DFT results

Task: estimate the r²SCAN result for ordered K₀.₅Na₀.₅TlCl₂ (P2/m) (remark: without LO-TO splitting).
Answer: top zone-centre optical mode 172 cm⁻¹

Task: estimate the optB88-vdW result for BiIn₄Sb₃ (P4̄3m) (uniaxial strain ∥ [001]: +2.4%) (remark: without LO-TO splitting).
Answer: top zone-centre optical mode 156 cm⁻¹

Task: estimate the PBEsol result for CdIrSr₂ (Cm).
Answer: DOS within ~0.4 eV of E_F 0.617 states/eV per atom and Γ-point frequency of the computational cell's topmost phonon branch 182.2 cm⁻¹

Task: estimate the HSE06 result for chalcopyrite silver gallium telluride (+1.5% equibiaxial strain in (110)).
Answer: calculated band-gap energy 1.1 eV
In experiments on unstrained AgGaTe2 (chalcopyrite, I-42d), the band gap is 1.32 eV (direct).

Task: estimate the HSE06 result for Al₄RhLaSi₂ (P4/mmm) (keeping the SrRhAl₄Si₂ lattice).
Answer: calculated band-gap energy 0.0 eV

Task: estimate the PBEsol result for Ca3Ga2Sb4 (C2/c) (remark: without LO-TO splitting).
Answer: top zone-centre optical mode 220 cm⁻¹

Q: What does RPA@r2SCAN give for ordered TiGa₀.₅Al₀.₅ (Fm3̄m)?
A: The formation energy is -0.3 eV atom⁻¹.

Task: estimate the optB88-vdW result for TiCs₂Br₄Cl₂ (I4/mmm) (remark: without LO-TO splitting).
Answer: top zone-centre optical mode 325 cm⁻¹